First-principles data

r2SCAN+rVV10 gives the Ba-Pd-Bi compound Ba₃Pd₂Bi₃ in Cmcm a real part of the dielectric function at 633 nm of 5.1 and an ε″(633 nm) of 9.2. r2SCAN+U gives sodium plutonium bromide (Na₂PuBr₅) in Cmcm a magnetization of 0.20 T.